NiPd4Zn5 (space group P4/mmm) | r²SCAN | mean atomic volume 13 A^3/atom